We ran HSE06 on Si on Al's site next to Ti on Al's site in wurtzite AlN (P63mc) (charge -1, spin 3/2, about C1 symmetry, nucleus: Ti with 4 N at 2.07 to 2.24 Å, part of the defect and with the most spin) (remark: transition-metal guests' couplings missed their lab check; the orbital term is left out, and may be large) and found that its A_dip(⁴⁷Ti) (A∥ = A_iso + 2A_dip) is -1.82 MHz.